yttrium at the Σ17 (530)[001] symmetric tilt boundary of bcc Mo, most stable site, one solute atom per 0.87 nm²
functional: r2SCAN meta-GGA
solute-to-nearest-Mo distance for the Y solute: 2.79 angstrom
Q<sub>Bader</sub>(Y solute): 1.37 e
Voronoi cell volume of the Y solute: 19.5 Å3